1. vacancy-compensated Sr-doped Hf0.5Zr0.5O2 in the antipolar Pbca structure, 3.12% Sr on cation sites, 1.56% V_O on O sites, Zr16Hf15SrO63 SQS supercell, one configuration, matched to the polar phase's (001) plane at +1% biaxial strain, own lowest-energy orientation: r²SCAN+rVV10 ECN(O) 3.4, mean bond distance of O to its bonded neighbours 2.141 Å
2. sodium- and yttrium-codoped wurtzite ZnO, with 16.7% and 16.7% of cation sites occupied, respectively, zero stress, one Zn32Na8Y8O48 special quasirandom structure (SQS): r²SCAN+rVV10 ECN(O) 3.7, mean bond distance of O to its bonded neighbours 2.027 Å